Calculated properties

Within r2SCAN, an O vacancy close to the interface of polar 4H-SiC surfaces with nitrided SiO2 (Si-face 4H-SiC(0001) with nitrided SiO2, site bonded to 2 Si in the amorphous SiO2, 3.9 Å from interface 1) (remark: one site in one model; one charge is only metastable; the same calculation in HSE06 missed its lab check) is found to have a (+1/0) charge transition level above the VBM of 4H-SiC of -0.42 eV and a (0/-1) charge transition level above the VBM of 4H-SiC of 2.97 eV.